Simulation summary

formula, symmetry, system, functional, remark, result
Ni3CuSn3, Cm, "(010) surface, 4.0 Å film", r2SCAN+rVV10, -, electron work function 4.70 eV
Y7Ir2Te2, Imm2, -, MACE-MPA-0 (machine-learned potential), -, incompressibility 68 GPa
In5AlAs4Sb2, P1, "neutral arsenic vacancy (VAs) (site 4 of 4), 24-atom cell, from the pure elements", GGA-PBEsol, -, formation energy 2.45 eV
BaLaZr2N5, P4/mmm, -, PET-MAD-S 1.6 (machine-learned potential), -, cell volume per atom 16.2 A^3/atom
Cs4BeAsP, R3m, -, r²SCAN, -, calculated bandgap energy 1.30 eV
Zn3Se2Te(100) slab, I-4m2, 4.1 Å film, HSE, -, calculated bandgap energy 2.95 eV
BaSr2SnO, P4/mmm, -, MS-B86bl, -, calculated bandgap energy 0.00 eV
Nb3B4, Immm, -, HSE, doubtful: it includes the strain energy of another functional's geometry, formation energy from the elements -0.91 eV per atom
Zr2RuGe2, P4/mbm, "neutral ruthenium vacancy (VRu), 30-atom cell", r²SCAN, -, average DOS within approximately ±0.4 eV of the Fermi level 0.380 states/eV per atom
Sr2AuIn6, P-3, "neutral In vacancy, 27-atom cell", rMS-RPBEl, -, average DOS within approximately ±0.4 eV of the Fermi level 0.464 states/eV per atom
BaNiGe2(11-20) slab, R-3m, 8.1 Å film, DFT-LDA, -, electron work function 3.31 eV
RhAsP(100) slab, P21, 16.2 Å film, r²SCAN, -, E_vac − E_CBM 5.15 eV
Sc6Rh5Ge(001) slab, Immm, 20.5 Å film, HSE03, -, average DOS within approximately ±0.2 eV of the Fermi level 0.466 states/eV per atom
ScAlTiO5, Cmc21, "fluorine substitutional on oxygen (FO) (site 4 of 5), 1 in 30", HSE, -, calculated max. energy gap near E_F 3.004 eV; calculated E_gap (HOMO-LUMO) 2.088 eV; cell spin magnetic moment 1 μ_B; maximum site-projected spin moment 0.711 μ_B
W2Ti2Mo4Se15S, P1, -, rev-vdW-DF2, -, average DOS within approximately ±0.4 eV of the Fermi level 0.372 states/eV per atom
FeCo8, I4/mmm, -, HSE, -, magnetic moment per atom 1.98 μB per atom